[DFT (LDA)] antipolar orthorhombic (Pbca) Hf0.5Zr0.5O2 co-doped with 6.25 cat.% La and 6.25 cat.% Ta, stress-free, one quasi-random Hf14Zr14La2Ta2O64 cell (remark: not checked against measurements): shortest axis of the pseudocubic unit cell = 5.006 angstrom, intermediate pseudocubic lattice constant = 5.051 angstrom, longest pseudocubic lattice constant = 5.208 angstrom
[DFT-PBEsol] P42/nmc tetragonal Hf0.5Zr0.5O2, Ba on 3.12% of cation sites, compensating O vacancies on 1.56% of O sites, clamped to the polar phase's (001) plane at -2% biaxial strain, in its own lowest orientation, one quasi-random Zr16Hf15BaO63 cell (remark: not checked against measurements; the tetragonal cell is distorted, and is tetragonal only on average): shortest axis of the pseudocubic unit cell = 4.936 angstrom, intermediate pseudocubic lattice constant = 5.157 angstrom, longest pseudocubic lattice constant = 5.187 angstrom
[DFT-r2SCAN] m-phase ZrO2 (P21/c) with a germanium content of 25% of all cations, stress-free, one quasi-random Zr24Ge8O64 cell (remark: not checked against measurements; the monoclinic phase is strongly distorted): shortest axis of the pseudocubic unit cell = 5.030 angstrom, intermediate pseudocubic lattice constant = 5.047 angstrom, longest pseudocubic lattice constant = 5.398 angstrom
[DFT (LDA)] Hf0.5Zr0.5O2:Ca (3.12 cat%) in the monoclinic P21/c phase with compensating V_O on 1.56% of sites, clamped to the polar phase's (111) plane at +3% biaxial strain, in its own lowest orientation, one quasi-random Zr16Hf15CaO63 cell (remark: not checked against measurements): shortest axis of the pseudocubic unit cell = 4.938 angstrom, intermediate pseudocubic lattice constant = 5.095 angstrom, longest pseudocubic lattice constant = 5.308 angstrom
[DFT-r2SCAN] ZrO2 (polar orthorhombic Pca2₁) doped with Sr on 3.12% of the cation sublattice and charge-balanced by vacancies on 1.56% of O sites, clamped to the polar phase's (001) plane at -2% biaxial strain, in its own lowest orientation, one quasi-random Zr31SrO63 cell (remark: not checked against measurements): shortest axis of the pseudocubic unit cell = 4.976 angstrom, intermediate pseudocubic lattice constant = 5.191 angstrom, longest pseudocubic lattice constant = 5.317 angstrom
[r2SCAN+rVV10] monoclinic (P21/c) ZrO2 with Er on 18.8% of the cation sites and compensating vacancies on 4.69% of the O sites, stress-free, one quasi-random Zr26Er6O61 cell (remark: not checked against measurements): shortest axis of the pseudocubic unit cell = 5.198 angstrom, intermediate pseudocubic lattice constant = 5.232 angstrom, longest pseudocubic lattice constant = 5.336 angstrom
[DFT-r2SCAN] HfO2:Sc (6.25 cat%) in the monoclinic P21/c phase with compensating V_O on 1.56% of sites, clamped to the polar phase's (001) plane at +3% biaxial strain, in its own lowest orientation, one quasi-random Hf30Sc2O63 cell (remark: not checked against measurements): shortest axis of the pseudocubic unit cell = 5.092 angstrom, intermediate pseudocubic lattice constant = 5.181 angstrom, longest pseudocubic lattice constant = 5.397 angstrom
[DFT-HSE06] Hf0.5Zr0.5O2, tetragonal, S.G. P42/nmc, 3.12% of cation sites occupied by Ge, stress-free, one quasi-random Zr16Hf15GeO64 cell (remark: not checked against measurements): shortest axis of the pseudocubic unit cell = 5.062 angstrom, intermediate pseudocubic lattice constant = 5.062 angstrom, longest pseudocubic lattice constant = 5.193 angstrom
[r2SCAN+rVV10] tetragonal polymorph of HfO2 (P42/nmc) with 3.12% of its cation sites taken by Gd and 3.12% by Nb, stress-free, one quasi-random Hf30GdNbO64 cell (remark: not checked against measurements): shortest axis of the pseudocubic unit cell = 5.055 angstrom, intermediate pseudocubic lattice constant = 5.060 angstrom, longest pseudocubic lattice constant = 5.188 angstrom
[DFT-PBEsol] non-polar orthorhombic (Pbcn) HfO2, clamped to the polar phase's (011) plane at +3% biaxial strain, in its own lowest orientation (remark: not checked against measurements): shortest axis of the pseudocubic unit cell = 4.798 angstrom, intermediate pseudocubic lattice constant = 5.385 angstrom, longest pseudocubic lattice constant = 5.661 angstrom
[DFT-PBEsol] P42/nmc tetragonal ZrO2, Ba on 6.25% of cation sites, compensating O vacancies on 3.12% of O sites, clamped to the polar phase's (111) plane at +2% biaxial strain, in its own lowest orientation, one quasi-random Zr30Ba2O62 cell (remark: not checked against measurements; the tetragonal cell is distorted, and is tetragonal only on average): shortest axis of the pseudocubic unit cell = 5.148 angstrom, intermediate pseudocubic lattice constant = 5.169 angstrom, longest pseudocubic lattice constant = 5.232 angstrom
[DFT-PBEsol] Hf0.5Zr0.5O2, tetragonal, S.G. P42/nmc, 6.25% of cation sites occupied by Si, clamped to the polar phase's (001) plane at -3% biaxial strain, in its own lowest orientation, one quasi-random Hf15Zr15Si2O64 cell (remark: not checked against measurements; the tetragonal cell is distorted, and is tetragonal only on average): shortest axis of the pseudocubic unit cell = 4.867 angstrom, intermediate pseudocubic lattice constant = 5.124 angstrom, longest pseudocubic lattice constant = 5.257 angstrom
[DFT-r2SCAN] ZrO2, tetragonal, S.G. P42/nmc, 6.25% of cation sites occupied by Ce, clamped to the polar phase's (111) plane at -2% biaxial strain, in its own lowest orientation, one quasi-random Zr30Ce2O64 cell (remark: not checked against measurements; the tetragonal cell has distorted in this method): shortest axis of the pseudocubic unit cell = 5.170 angstrom, intermediate pseudocubic lattice constant = 5.176 angstrom, longest pseudocubic lattice constant = 5.306 angstrom
[r2SCAN+rVV10] tetragonal (P42/nmc) HfO2 with Y on 6.25% of the cation sites and compensating vacancies on 1.56% of the O sites, clamped to the polar phase's (001) plane at -3% biaxial strain, in its own lowest orientation, one quasi-random Hf30Y2O63 cell (remark: not checked against measurements): shortest axis of the pseudocubic unit cell = 4.883 angstrom, intermediate pseudocubic lattice constant = 5.087 angstrom, longest pseudocubic lattice constant = 5.205 angstrom
[DFT-HSE06] monoclinic (P21/c) ZrO2 with Ga on 6.25% of the cation sites and V on 6.25% of the cation sites, stress-free, one quasi-random Zr28Ga2V2O64 cell (remark: not checked against measurements): shortest axis of the pseudocubic unit cell = 5.119 angstrom, intermediate pseudocubic lattice constant = 5.133 angstrom, longest pseudocubic lattice constant = 5.355 angstrom
[DFT-PBEsol] antipolar orthorhombic (Pbca) HfO2 doped with 3.12 cat.% Mg, charge-compensated by oxygen vacancies on 1.56% of the O sites, clamped to the polar phase's (001) plane at 0% biaxial strain, in its own lowest orientation, one quasi-random Hf31MgO63 cell (remark: not checked against measurements): shortest axis of the pseudocubic unit cell = 5.015 angstrom, intermediate pseudocubic lattice constant = 5.045 angstrom, longest pseudocubic lattice constant = 5.221 angstrom
[r2SCAN+rVV10] antipolar orthorhombic (Pbca) Hf0.5Zr0.5O2 doped with 6.25 cat.% La, charge-compensated by oxygen vacancies on 1.56% of the O sites, clamped to the polar phase's (111) plane at 0% biaxial strain, in its own lowest orientation, one quasi-random Hf15Zr15La2O63 cell (remark: not checked against measurements): shortest axis of the pseudocubic unit cell = 5.043 angstrom, intermediate pseudocubic lattice constant = 5.104 angstrom, longest pseudocubic lattice constant = 5.272 angstrom
[DFT-HSE06] P21/c monoclinic phase of ZrO2 with Gd dopants on 12.5% of cation sites and Nb co-dopants on 12.5%, stress-free, one quasi-random Zr24Gd4Nb4O64 cell (remark: not checked against measurements): shortest axis of the pseudocubic unit cell = 5.174 angstrom, intermediate pseudocubic lattice constant = 5.218 angstrom, longest pseudocubic lattice constant = 5.364 angstrom
[DFT-PBEsol] Hf0.5Zr0.5O2, tetragonal, S.G. P42/nmc, 9.38% of cation sites occupied by Ge, stress-free, one quasi-random Zr15Hf14Ge3O64 cell (remark: not checked against measurements): shortest axis of the pseudocubic unit cell = 5.038 angstrom, intermediate pseudocubic lattice constant = 5.044 angstrom, longest pseudocubic lattice constant = 5.190 angstrom
[DFT-r2SCAN] Pbca HfO2 with 6.25% Al cation-site substitution, 1.56% compensating O-site vacancies and 1.56% uncompensated O-site vacancies, stress-free, one quasi-random Hf30Al2O62 cell (remark: not checked against measurements): shortest axis of the pseudocubic unit cell = 4.994 angstrom, intermediate pseudocubic lattice constant = 5.029 angstrom, longest pseudocubic lattice constant = 5.196 angstrom
[DFT (LDA)] HfO2 (polar orthorhombic Pca2₁) doped with Ca on 3.12% of the cation sublattice and charge-balanced by vacancies on 1.56% of O sites, clamped to the polar phase's (001) plane at -2% biaxial strain, in its own lowest orientation, one quasi-random Hf31CaO63 cell (remark: not checked against measurements): shortest axis of the pseudocubic unit cell = 4.881 angstrom, intermediate pseudocubic lattice constant = 5.082 angstrom, longest pseudocubic lattice constant = 5.207 angstrom
[DFT-PBEsol] antipolar orthorhombic (Pbca) HfO2 with La on 6.25% of the cation sites and Ta on 6.25% of the cation sites, stress-free, one quasi-random Hf28La2Ta2O64 cell (remark: not checked against measurements): shortest axis of the pseudocubic unit cell = 5.030 angstrom, intermediate pseudocubic lattice constant = 5.080 angstrom, longest pseudocubic lattice constant = 5.235 angstrom
[DFT-HSE06] ZrO2, tetragonal, S.G. P42/nmc, 3.12% of cation sites occupied by Sn, stress-free, one quasi-random Zr31SnO64 cell (remark: not checked against measurements): shortest axis of the pseudocubic unit cell = 5.075 angstrom, intermediate pseudocubic lattice constant = 5.075 angstrom, longest pseudocubic lattice constant = 5.210 angstrom
[r2SCAN+rVV10] antipolar orthorhombic (Pbca) ZrO2 co-doped with 3.12 cat.% Al and 3.12 cat.% Ta, stress-free, one quasi-random Zr30AlTaO64 cell (remark: not checked against measurements): shortest axis of the pseudocubic unit cell = 5.018 angstrom, intermediate pseudocubic lattice constant = 5.069 angstrom, longest pseudocubic lattice constant = 5.239 angstrom
[DFT (LDA)] P21/c monoclinic ZrO2 with 6.25% Gd and 3.12% Ti cation-site substitution and 1.56% compensating O-site vacancies, stress-free, one quasi-random Zr29Gd2TiO63 cell (remark: not checked against measurements): shortest axis of the pseudocubic unit cell = 5.115 angstrom, intermediate pseudocubic lattice constant = 5.185 angstrom, longest pseudocubic lattice constant = 5.249 angstrom
[DFT-PBEsol] Sn-doped Pbcn HfO2 (6.25 cat.% Sn), stress-free, one quasi-random Hf30Sn2O64 cell (remark: not checked against measurements): shortest axis of the pseudocubic unit cell = 4.901 angstrom, intermediate pseudocubic lattice constant = 5.200 angstrom, longest pseudocubic lattice constant = 5.714 angstrom
[DFT (LDA)] tetragonal HfO2 (P42/nmc) doped with nitrogen on 3.12% of the anion sites, charge-balanced by oxygen vacancies on 1.56% of the O sites, stress-free, Hf32O61N2 cell (remark: not checked against measurements; the tetragonal cell is distorted, and is tetragonal only on average): shortest axis of the pseudocubic unit cell = 5.013 angstrom, intermediate pseudocubic lattice constant = 5.027 angstrom, longest pseudocubic lattice constant = 5.087 angstrom
[r2SCAN+rVV10] tetragonal polymorph of HfO2 (P42/nmc) with 3.12% of its cation sites taken by Gd and 3.12% by Ta, stress-free, one quasi-random Hf30GdTaO64 cell (remark: not checked against measurements): shortest axis of the pseudocubic unit cell = 5.057 angstrom, intermediate pseudocubic lattice constant = 5.061 angstrom, longest pseudocubic lattice constant = 5.188 angstrom
[DFT-r2SCAN] antipolar orthorhombic (Pbca) HfO2 with Al on 6.25% of the cation sites and compensating vacancies on 1.56% of the O sites, stress-free, one quasi-random Hf30Al2O63 cell (remark: not checked against measurements): shortest axis of the pseudocubic unit cell = 4.995 angstrom, intermediate pseudocubic lattice constant = 5.038 angstrom, longest pseudocubic lattice constant = 5.200 angstrom
[DFT-HSE06] tetragonal polymorph of HfO2 (P42/nmc) with 12.5% of its cation sites taken by Lu and 12.5% by Ta, stress-free, one quasi-random Hf24Lu4Ta4O64 cell (remark: not checked against measurements; the tetragonal cell is distorted, and is tetragonal only on average): shortest axis of the pseudocubic unit cell = 5.081 angstrom, intermediate pseudocubic lattice constant = 5.093 angstrom, longest pseudocubic lattice constant = 5.182 angstrom
[r2SCAN+rVV10] tetragonal (P42/nmc) Hf0.5Zr0.5O2 with La on 12.5% of the cation sites and compensating vacancies on 3.12% of the O sites, clamped to the polar phase's (001) plane at -2% biaxial strain, in its own lowest orientation, one quasi-random Hf14Zr14La4O62 cell (remark: not checked against measurements; the tetragonal cell is distorted, and is tetragonal only on average): shortest axis of the pseudocubic unit cell = 5.009 angstrom, intermediate pseudocubic lattice constant = 5.182 angstrom, longest pseudocubic lattice constant = 5.227 angstrom
[r2SCAN+rVV10] ZrO2 in the centrosymmetric, antipolar orthorhombic Pbca structure, clamped to the polar phase's (001) plane at +3% biaxial strain, in its own lowest orientation (remark: not checked against measurements): shortest axis of the pseudocubic unit cell = 4.907 angstrom, intermediate pseudocubic lattice constant = 5.213 angstrom, longest pseudocubic lattice constant = 5.429 angstrom